DFT results

Task: estimate the r2SCAN+rVV10 result for a surface Al atom (bonded to 9 Al, and to Zn of the adsorbate; 0.1 Å above the adsorbate-free surface's top heavy atom; one of 2 alike) beside intact adsorbed ZnEt2 on pristine Al(111) (at a coverage of 0.91/nm²) (remark: at best metastable, as a reacted form is lower).
Answer: shortest bond length Al-Al 2.79 Å, longest bond length Al-Al 2.92 Å and bond length Al-Zn (to the adsorbate) 2.58 Å